Ga2AlAs3 (Pm) by r²SCAN -> electron effective mass 0.08 m_e
BiSbSe3, freestanding sheet by LAK -> electron effective mass 0.15 m_e
Bi2SSeTe, freestanding sheet by LDA -> electron effective mass 0.10 m_e
AgBiMo2O8 (I-4) by r²SCAN -> electron effective mass 1.52 m_e
Sr2Br2ClI (P3m1) by r²SCAN -> electron effective mass 0.45 m_e
cubic spinel zinc indate by r2SCAN+D4 -> electron effective mass 0.22 m_e
YNbO4 (P2/c) by BLYP -> electron effective mass 2.00 m_e
Mg3ZnSn2Si2O12 (R3) by GGA-PBEsol -> electron effective mass 0.33 m_e
MgSiO3 (magnesium metasilicate) (R3c) by r²SCAN -> electron effective mass 0.44 m_e
TiBr2Cl2 (P2) by vdW-DF-cx (remark: doubtful) -> electron effective mass 2.64 m_e
Zr2SnGeO8 (I-42m) by GGA-PBEsol -> electron effective mass 0.43 m_e
InGaAl2Sb4 (I-42m) by GGA-PBE -> electron effective mass 0.03 m_e
YSc2AlN4 (Pmm2) by GGA-PBEsol (remark: doubtful: the gap is so narrow that the bands may be inverted) -> electron effective mass 0.18 m_e
Hf2SnS6 (C2/m) by r2SCAN+D3(BJ) -> electron effective mass 0.60 m_e
MgZnCl4 (P2/m), sheet, 2 layers by GLLB-SC (remark: doubtful) -> electron effective mass 0.53 m_e
MgZn4SSe4 (R3m) by GGA-PBEsol -> electron effective mass 0.12 m_e
HfPbGeSiO8 (P-1) by SCAN -> electron effective mass 0.35 m_e
Ca4Te3Se (Pm-3m) by GGA-PBEsol -> electron effective mass 0.34 m_e
Ge5SiAsP5 (Cm) by LDA (remark: doubtful) -> electron effective mass 0.33 m_e
ordered InSe0.5S0.5 (R3m), freestanding sheet, 1 layer by PBE+D3(BJ) -> electron effective mass 0.22 m_e
ZrSnS4 (P2/m) by r2SCAN+rVV10 (remark: doubtful: the gap is so narrow that the bands may be inverted) -> electron effective mass 0.42 m_e
Ag2P2Te3S3 (Cm) by GGA-PBE -> electron effective mass 1.18 m_e
Lu3InAl4O12 (R3) by r²SCAN -> electron effective mass 0.49 m_e
Sr3Zr2SnO9 (Cmmm) by r²SCAN -> electron effective mass 0.92 m_e
MgCd2Zn3S3Se3 (P31m) by r2SCAN+rVV10 -> electron effective mass 0.17 m_e
SrHBr (strontium hydride bromide) (P4/nmm) by PBEsol+D3 -> electron effective mass 0.49 m_e
Ba6SiGeO10 (I-42m) by GGA-PBE -> electron effective mass 0.51 m_e
rhombohedral molybdenum(IV) sulfide, freestanding sheet, 1 layer by PBE+D3(BJ) -> electron effective mass 0.47 m_e
GeCO4 (P1) by GGA-PBEsol -> electron effective mass 0.74 m_e
Zn8S6SeTe (Cm) by GGA-PBEsol -> electron effective mass 0.15 m_e
AlSe (aluminium monoselenide) (C2/m), freestanding sheet, 1 layer by r2SCAN+D4 -> electron effective mass 0.35 m_e
brucite (MgH2O2), freestanding sheet, 3 layers by LDA (remark: doubtful) -> electron effective mass 0.46 m_e